r²SCAN on HSE06 geometries gives P on C's site next to interstitial O in 4H-SiC in P63mc (4H polytype, charge 0, spin 1/2, on the quasi-cubic site of C, about C1 symmetry, nucleus: C with 4 Si at 1.84 to 1.89 Å, 1.87 Å from the atom with the most spin) (remark: this charge is never the stable one; probably depends on the cell's size; sensitive to the k-mesh) a Voronoi spin population of the atom of 0.025 electrons. hybrid DFT (HSE06) predicts that interstitial O near the interface of SiO2 on Si(001) under 1.5% biaxial tension (5.1 Å into the amorphous SiO2 from interface 2, bonded to 1 O + 1 Si at charge 0, bonded to 2 Si at charge -2) (remark: one site in one model; the defect moves or rebonds away from this site; its depth differs with its charge; this method missed its lab check) has a one third of the trace of the 17O hyperfine tensor A, atom with the most spin, charge state -1 of -43.1 MHz. optB88-vdW//rev-vdW-DF2 gives the reaction Al(iPr-amd)Cl* → Al(iPr-amd)* + Cl* on Al/Cu-terminated θ-CuAl2(101) (iPr-amd: N,N'-diisopropylacetamidinate) (remark: this method puts whole depositions too far uphill) a ΔrE for separately adsorbed species of 0.34 eV. r²SCAN+rVV10 predicts that a free-standing 4-cation-layer film of hexagonal P-3m1 La2O3 with (0001) faces (indexed on a 3.9 × 3.9 × 6.1 Å cell, 2×2 supercell, 3 O per face each replaced by 2 F, per 53 Å² cell) (remark: not checked against measurements; the film left that phase as it relaxed, and what it became depends on the search; the phase may yet survive in DFT) has an interlayer relaxation between cation layers 1 and 2 relative to the bulk (numbered from the surface, averaged over both faces) of 10.3 % and an interlayer relaxation between cation layers 2 and 3 relative to the bulk (numbered from the surface, averaged over both faces) of 2.1 %.